With SevenNet-0 (machine-learned potential), we obtain for Nb3Mn2Pd in P4/mmm a shear modulus (Hill average) of 53.09 GPa, a Young's modulus (Hill average) of 146.8 GPa, an elastic constant C11 of 287.7 GPa, an elastic constant C12 of 185.0 GPa, an elastic constant C13 of 168.8 GPa and an elastic constant C33 of 254.3 GPa. With PET-OMat-S (machine-learned potential), we obtain for Zn6TiO8 in Fm-3m (-0.75% [111] uniaxial strain) a volume of 10.8 Å³/atom. Calculations on BeCd2S3 in Cmc2_1 with DFT (r2SCAN) yield a lowest optical phonon at the zone centre (negative if imaginary) of 54.08 cm⁻¹, a mean electronic relative permittivity of 5.365 and a long-wavelength refractive index (mean over directions) of 2.316. With DFT (PBEsol), we obtain for ScSbS3 in R3c a formation energy of -1.09 eV/atom.